First-principles data

Within hybrid DFT (HSE06), a neutral oxygen-site vacancy (VO) (2-fold site) in monoclinic K$_{2}$Hg$_{2}$SO$_{3}$Cl$_{4}$ (space group P2$_{1}$/m) (24-atom cell, from the pure elements) is found to have a defect formation enthalpy ΔH$_{f}$ of 2.56 eV.
A neutral boron-site vacancy (VB) (site 1 of 3) in monoclinic Ga$_{2}$Al$_{2}$B$_{3}$P$_{7}$ (space group Cm) (42-atom cell, from the pure elements) was studied in DFT (r2SCAN), where its defect formation enthalpy ΔH$_{f}$ equals 2.76 eV.